{"formula": "Mo4TaW3", "sg": "Pmmm, No. 47", "case": "-1.5% (100) biaxial strain", "xc": "PET-OMat-S (machine-learned potential)", "wavenumber of the lowest-lying optical phonon at the Brillouin zone centre (negative if imaginary) [cm^-1]": 100.3}
{"formula": "AgCa2Sn", "sg": "P4/mmm, No. 123", "xc": "HISS", "remark": "doubtful", "⟨vF⟩ [10⁵ m/s]": 7.572}
{"formula": "As2Ca2Sr", "sg": "P-3m1, No. 164", "xc": "r2SCAN meta-GGA", "mean atomic volume [Å³ per atom]": 30.7}
{"formula": "AsCdPt5", "sg": "P4/mmm, No. 123", "case": "keeping the CdPt5P lattice", "xc": "r2SCAN meta-GGA", "average DOS within approximately ±0.2 eV of the Fermi level [states/eV per atom]": 0.403}
{"formula": "Cl3FNbRb2", "sg": "Immm, No. 71", "xc": "DFT (PBEsol)", "calculated energy band gap [eV]": 0.00}
{"formula": "CaInMgZn2", "sg": "I-4m2, No. 119", "xc": "DFT (PBEsol)", "average DOS within approximately ±0.2 eV of the Fermi level [states/eV per atom]": 0.483}
{"formula": "YK2BiSeS3", "sg": "Pm", "xc": "DFT (PBEsol)", "wavenumber of the lowest-lying optical phonon at the Brillouin zone centre (negative if imaginary) [cm^-1]": 53.21, "mean high-frequency relative permittivity": 6.315, "direction-averaged n(0)": 2.513}
{"formula": "Al2PSb", "sg": "R3m, No. 160", "case": "+0.75% [0001] uniaxial strain", "xc": "r2SCAN meta-GGA", "wavenumber of the lowest-lying optical phonon at the Brillouin zone centre (negative if imaginary) [cm^-1]": 48.03}
{"formula": "Ba6MgO8Zn", "sg": "R32, No. 155", "xc": "DFT (PBEsol)", "remark": "doubtful", "hole conductivity effective mass (directional harmonic mean) [m₀]": 1.046}
{"formula": "CoLaY", "sg": "Immm, No. 71", "xc": "HSE06 hybrid DFT", "bulk modulus [GPa]": 43}
{"formula": "Au2Hg2MgY", "sg": "P-3m1, No. 164", "xc": "DFT (PBEsol)", "remark": "without LO-TO splitting", "highest Γ-point phonon frequency [cm^-1]": 237}
{"formula": "BrCoO6Sr", "sg": "P312, No. 149", "case": "+1% [0001] uniaxial strain", "xc": "DFT (PBEsol)", "remark": "without LO-TO splitting", "highest Γ-point phonon frequency [cm^-1]": 690}
{"formula": "I2Sr", "sg": "R-3m, No. 166", "xc": "r2SCAN+D3(BJ)", "remark": "without LO-TO splitting", "highest Γ-point phonon frequency [cm^-1]": 135}
{"formula": "Ag2GaZn", "sg": "Cmmm, No. 65", "xc": "DFT (PBEsol)", "bulk modulus [GPa]": 100}
{"formula": "As2Sn2Te5", "sg": "P-3m1, No. 164", "case": "+2% (0001) biaxial strain", "xc": "r2SCAN+rVV10", "ΔE vs. the undeformed cell [meV/atom]": 5.776, "average in-plane stress (σxx + σyy)/2 (tensile > 0) [GPa]": 1.525}
{"formula": "As4MgSn2Zn", "sg": "I-4, No. 82", "case": "(100) in-plane biaxial strain of +2%, no out-of-plane cell relaxation", "xc": "PET-OMat-S (machine-learned potential)", "ΔE vs. the undeformed cell [meV/atom]": 7.198, "average in-plane stress (σxx + σyy)/2 (tensile > 0) [GPa]": 1.969}